Q: What does hybrid DFT (HSE06) give for Mg3Zr2Ru [P4/mmm]?
A: The density of states within about 0.2 eV of the Fermi energy is 0.798 states/eV per atom.

Task: estimate the DFT (r2SCAN) result for TaTi2MoP4 [Pmm2].
Answer: density of states within about 0.2 eV of the Fermi energy 0.485 states/eV per atom, spin polarization near the Fermi level -19.36 % and highest spin moment of any atom 0.335 Bohr magnetons

Task: estimate the GFN1-xTB (tight binding) result for TiO [P-62m] (-2.4% biaxial strain in the (10-10) plane, other dimensions held).
Answer: density of states within about 0.2 eV of the Fermi energy 0.786 states/eV per atom, elastic strain energy 13.59 meV/atom and average in-plane stress (tensile positive) -10.45 GPa

Q: What does HISS give for AlPt intermetallic [P4/mmm]?
A: The density of states within about 0.2 eV of the Fermi energy is 0.269 states/eV per atom.

Task: estimate the DFT-PBEsol result for CoPt7 [Fm-3m] (remark: doubtful).
Answer: density of states within about 0.2 eV of the Fermi energy 1.446 states/eV per atom and spin polarization near the Fermi level -33.48 %

Task: estimate the DFT (r2SCAN) result for SbAlB2P4 [Pm] (on the lattice of GaAlB2P4).
Answer: density of states within about 0.2 eV of the Fermi energy 0.277 states/eV per atom

Q: What does WC give for Pt₂CuIn intermetallic [Pmmm]?
A: The density of states within about 0.2 eV of the Fermi energy is 0.264 states/eV per atom and the average Fermi velocity is 8.725 10⁵ m/s.

Task: estimate the DFT (LDA) result for Y3Mg2In [P4/mmm].
Answer: density of states within about 0.2 eV of the Fermi energy 1.076 states/eV per atom

Task: estimate the PBEsol+U+SOC result for GdIr₂Ga₂ intermetallic [I4/mmm].
Answer: density of states within about 0.2 eV of the Fermi energy 0.502 states/eV per atom, highest spin moment of any atom 6.885 Bohr magnetons and largest magnitude of the atomic orbital moment μL 0.007 Bohr magnetons

Task: estimate the MS1 result for Cd₄GeS₅ [I4/mmm] (using the Cd₄SnS₅ cell parameters).
Answer: density of states within about 0.2 eV of the Fermi energy 0.035 states/eV per atom

Task: estimate the DFT (r2SCAN) result for LaAuSn [P63mc] (-2% biaxial strain in the (0001) plane) (remark: doubtful: the average over energy may be far from the value at the Fermi level itself, and can even change the other way).
Answer: density of states within about 0.2 eV of the Fermi energy 0.381 states/eV per atom

Task: estimate the optB88-vdW result for ScAgPdIn intermetallic [F4̄3m].
Answer: density of states within about 0.2 eV of the Fermi energy 0.587 states/eV per atom and average Fermi velocity 5.146 10⁵ m/s

Q: What does rSCAN give for TiRuCoGa intermetallic [F4̄3m] (at 2 gigapascals)?
A: The density of states within about 0.2 eV of the Fermi energy is 0.115 states/eV per atom.

Task: estimate the DFT (r2SCAN) result for Mo₆CoCu intermetallic [Pm3̄].
Answer: density of states within about 0.2 eV of the Fermi energy 0.746 states/eV per atom and spin polarization near the Fermi level -15.94 %

Q: What does DFT (r2SCAN) give for the titanium palladium germanide TiPdGe [P6̄2m] (uniaxially strained by +0.5% along [112̄0])?
A: The density of states within about 0.2 eV of the Fermi energy is 0.466 states/eV per atom, the elastic strain energy is 0.118 meV/atom and the uniaxial stress (tension positive) is 0.748 GPa.

Q: What does DFT-PBEsol give for WZn2Ga [P4/mmm]?
A: The density of states within about 0.2 eV of the Fermi energy is 0.615 states/eV per atom, the average Fermi velocity is 3.989 10⁵ m/s, the G_VRH is 55.49 GPa, the Young's modulus (Voigt–Reuss–Hill average) is 149.5 GPa, the c11 is 197.1 GPa and the c12 is 162.2 GPa.